{"compound": "wurtzite AlN", "system": "(Be_Al + S_N) complex, charge 0, atom: Al with 3 N at 1.85 to 1.86 Å and 1 S at 2.24 Å, 2.2 Å from the defect", "method": "r2SCAN ΔSCF", "remark": "such values missed their lab check, which had only other elements", "Al 2p BE shift vs. pristine crystal [eV]": 0.17, "Al 2p initial-state CLS vs. defect-free bulk [eV]": 0.27, "final-state relaxation contribution to the Al 2p BE shift from the perfect-lattice value [eV]": -0.10}